| crystal | space group | system | theory | result |
|---|---|---|---|---|
| Co<sub>2</sub>Ni<sub>2</sub>SiGe | P-6m2, no. 187 | - | DFT-r2SCAN | density of states within about 0.2 eV of the Fermi level 0.463 states/eV per atom; spin polarisation near the Fermi level -24.73 %; largest spin moment on one atom 1.294 μB |
| InBAl<sub>2</sub>P<sub>4</sub> | Pm, no. 6 | on the lattice of InBAl2As4 | PET-OMat-S+D3(BJ) (machine-learned potential) | lowest optical phonon at the zone centre (negative if imaginary) 88.49 cm⁻¹ |